First-principles data

According to BLYP, cadmium(II) oxide in Fm-3m (ε_biax = +1.2% in the (001) plane) has a DOS within ~0.2 eV of E_F of 0.264 states/eV per atom, a Fermi velocity averaged over the Fermi surface of 2.066 10⁵ m/s, a strain energy of 2.120 meV per atom and an average in-plane normal stress (+ tensile, − compressive) of 1.936 GPa.

According to PBEsol, Na2Ga2SSe3 in C2 (remark: without LO-TO splitting) has a highest optical phonon frequency at Γ of 350 cm-1.

According to HSE06, CuAu-ordered GaAlN2 in P-4m2 (at 7.5 GPa) has a calculated smallest direct gap of 4.468 eV.

At the SevenNet-l3i5 (machine-learned potential) level, BaCoRhGe2 in I-4m2 shows a lowest zone-centre optic mode frequency (negative when imaginary) of 80.42 cm-1.

According to HSE06, WRu3Ge4 in R3 has an enthalpy of formation of -0.24 eV/atom.

At the PBEsol level, Au2CdSiS3Te in Cm (remark: doubtful: it relaxed to a cell whose proportions differ from the given one's by over 8%) shows a Debye temperature from elastic constants of 169.1 K.

According to vdW-DF-cx, Rb2ZnCl4 in I4/mmm has a calculated smallest direct gap of 3.767 eV.

At the MS1 level, ZrSi5C6 in R3 shows an enthalpy of formation of -0.13 eV/atom.

At the PBEsol level, Cu2HgPbS4 in I-42m (ε_biax = +2% in the (001) plane) shows a lowest zone-centre optic mode frequency (negative when imaginary) of 47.15 cm-1.

According to rVV10, Sn2PtS4Se2 in P3m1 (at the lattice parameters of Ti2PtS4Se2) (remark: without LO-TO splitting) has a highest optical phonon frequency at Γ of 356 cm-1.

At the OFR2 level, InSb2 in P-3m1 shows a DOS within ~0.2 eV of E_F of 0.547 states/eV per atom and a Fermi velocity averaged over the Fermi surface of 9.776 10⁵ m/s.

At the r2SCAN+D3(BJ) level, Zr2SnS5Se in P3m1 (at 1 GPa) shows a lowest zone-centre optic mode frequency (negative when imaginary) of 27.58 cm-1.